Calculated properties

- S diffusion along the coincidence-site-lattice interface between Ir(111) and N-terminated WC-structured TaN(0001), 16:13 heterointerface supercell, azimuthal angle 13.9°, misfit strain of 2.7% and 2.7% accommodated in TaN: DFT (PBEsol) (remark: the same calculation in r2SCAN missed its lab check; an idealized interface) relative energy of substitutional S, referenced to the most stable S state there 0.01 eV, energy of the S_Ir–V_Ir pair relative to the most stable S state there 0.95 eV, energy of interstitial or interstitialcy S above the most favourable S configuration there 0.00 eV